First-principles data

- MoTeS/ZrSe2 bilayer: HSE06 with r2SCAN's spin-orbit shift theoretical bandgap of ZrSe2 1.075 eV, theoretical bandgap of MoTeS 1.490 eV
- PbFI/GeH bilayer: HSE06 with r2SCAN's spin-orbit shift theoretical bandgap of GeH 1.952 eV, theoretical bandgap of PbFI 2.774 eV
- Cu2WS4/PbFI bilayer: HSE06 with r2SCAN's spin-orbit shift theoretical bandgap of PbFI 2.774 eV, theoretical bandgap of Cu2WS4 2.485 eV
- PtSe2/WSi2N4 bilayer: HSE06 with r2SCAN's spin-orbit shift theoretical bandgap of WSi2N4 2.730 eV, theoretical bandgap of PtSe2 1.741 eV
- Cu2WS4 on HfNBr: HSE06 with r2SCAN's spin-orbit shift theoretical bandgap of HfNBr 2.972 eV, theoretical bandgap of Cu2WS4 2.485 eV
- WSeS on PtSe2: HSE06 with r2SCAN's spin-orbit shift theoretical bandgap of PtSe2 1.741 eV, theoretical bandgap of WSeS 1.904 eV
- MoS2/BiOI bilayer: HSE06 with r2SCAN's spin-orbit shift theoretical bandgap of BiOI 2.015 eV, theoretical bandgap of MoS2 2.074 eV
- HfNCl on ZrNI: HSE06 with r2SCAN's spin-orbit shift theoretical bandgap of ZrNI 1.168 eV, theoretical bandgap of HfNCl 3.373 eV
- ZrSe2/SnS2 bilayer: HSE06 with r2SCAN's spin-orbit shift theoretical bandgap of SnS2 2.457 eV, theoretical bandgap of ZrSe2 1.075 eV
- WS2/PdSe2 bilayer: HSE06 with r2SCAN's spin-orbit shift theoretical bandgap of PdSe2 2.252 eV, theoretical bandgap of WS2 2.044 eV
- WTe2/WTeS bilayer: HSE06 with r2SCAN's spin-orbit shift theoretical bandgap of WTeS 1.649 eV, theoretical bandgap of WTe2 1.139 eV
- HgI2/WSi2N4 bilayer: HSE06 with r2SCAN's spin-orbit shift theoretical bandgap of WSi2N4 2.730 eV, theoretical bandgap of HgI2 2.560 eV